Simulation summary

* V4Co4SiGe3 in P-43m: HSE06 calculated band gap 1.6 eV
* Hg3SSe2 in P3m1, at 8 GPa: r²SCAN calculated band gap 0.0 eV